Computed values

chalcopyrite AgAlTe<sub>2</sub>, (110) surface plane by DFT-r2SCAN → adsorption energy of intact CH<sub>4</sub> (r²SCAN) -0.08 eV
Dy<sub>5</sub>Si<sub>2</sub>B<sub>8</sub> (P4/mbm, No. 127), (001) surface plane by DFT-r2SCAN → adsorption energy of intact CH<sub>4</sub> (r²SCAN) -0.11 eV
SmPtGa<sub>4</sub> (Cmcm, No. 63), (112) surface plane by DFT-r2SCAN → adsorption energy of intact CH<sub>4</sub> (r²SCAN) -0.23 eV
Si3C (P-4m2), (101) surface by DFT-r2SCAN → adsorption energy of intact CH<sub>4</sub> (r²SCAN) -0.06 eV
Sm<sub>2</sub>CoGa<sub>8</sub> (P4/mmm, No. 123), (001) surface plane by DFT-r2SCAN → adsorption energy of intact CH<sub>4</sub> (r²SCAN) -0.15 eV
BaTaO<sub>3</sub> (Pm-3m, No. 221), (100) surface plane by DFT-r2SCAN → adsorption energy of intact CH<sub>4</sub> (r²SCAN) -0.14 eV
Sc<sub>3</sub>Ga<sub>2</sub>Ge<sub>3</sub> (Cmcm, No. 63), (100) surface plane by DFT-r2SCAN → adsorption energy of intact CH<sub>4</sub> (r²SCAN) -0.18 eV
La<sub>3</sub>PtSi<sub>3</sub> (Imm2, No. 44), (001) surface plane by DFT-r2SCAN → adsorption energy of intact CH<sub>4</sub> (r²SCAN) -0.14 eV
ScZr<sub>2</sub>N<sub>3</sub> (Immm, No. 71), (103) surface plane by DFT-r2SCAN → adsorption energy of intact CH<sub>4</sub> (r²SCAN) -0.13 eV
Ho<sub>2</sub>AuZn<sub>16</sub> (R3m, No. 160), (0001) surface plane by DFT-r2SCAN → adsorption energy of intact CH<sub>4</sub> (r²SCAN) -0.21 eV
AgHg<sub>2</sub>AlS<sub>4</sub> (I-42m, No. 121), (001) surface plane by DFT-r2SCAN → adsorption energy of intact CH<sub>4</sub> (r²SCAN) -0.08 eV
KAgSn<sub>3</sub> (I4mm, No. 107), (101) surface plane by DFT-r2SCAN → adsorption energy of intact CH<sub>4</sub> (r²SCAN) -0.11 eV
FeB-type TiSi (Pnma), (210) surface by DFT-r2SCAN → adsorption energy of intact CH<sub>4</sub> (r²SCAN) -0.16 eV
Zr<sub>2</sub>CoCuSn<sub>2</sub> (I-42d, No. 122), (110) surface plane by DFT-r2SCAN → adsorption energy of intact CH<sub>4</sub> (r²SCAN) -0.32 eV
Na3Ca3AlSb4 (P63mc), (10-10) surface by DFT-r2SCAN → adsorption energy of intact CH<sub>4</sub> (r²SCAN) -0.20 eV
CuGa<sub>2</sub>AsS<sub>2</sub> (I-4m2, No. 119), (116) surface plane by DFT-r2SCAN → adsorption energy of intact CH<sub>4</sub> (r²SCAN) -0.11 eV